DFT (r2SCAN) run on trigonal Pt4CuAg3Bi8 [P-3m1] finished: density = 12.27 g/cm³, mean distance to the nearest neighbour = 2.813 Å, lattice constant a = 8.891 Å, lattice constant c = 5.611 Å, mean distance from Ag to its 8 nearest neighbours = 2.968 Å, mean distance from Cu to its 8 nearest neighbours = 2.916 Å